DFT results

CdHg3Zn2S6 (P3m1) by r2SCAN → crystal density 6.045 g/cc, nearest-neighbor distance averaged over all atoms 2.444 Å, lattice parameter a 4.041 Å, length of lattice vector c 20.15 Å, average S-site bond length (4 nearest neighbors) 2.493 Å
Cs2PtCl6 (#225), +0.75% uniaxial strain parallel to [001] by PBE → crystal density 3.750 g/cc, nearest-neighbor distance averaged over all atoms 2.664 Å, minimum first-shell distance around Pt 2.353 Å, maximum first-shell Pt–neighbour separation r_max 2.353 Å, mean lateral strain ε_lat -0.205 % [experiment: unstrained Cs2PtCl6 (Fm-3m): density = 4.197 g/cm³]
PbSi3C2Ge2 (#156) by PBEsol → crystal density 5.432 g/cc, nearest-neighbor distance averaged over all atoms 2.161 Å, lattice parameter a 3.645 Å, length of lattice vector c 12.24 Å, average Pb-site bond length (4 nearest neighbors) 2.279 Å
SnHfO4 (I41md) by PBE → crystal density 7.876 g/cc, nearest-neighbor distance averaged over all atoms 2.091 Å, lattice parameter a 6.853 Å, length of lattice vector c 6.486 Å, average Hf-site bond length (6 nearest neighbors) 2.095 Å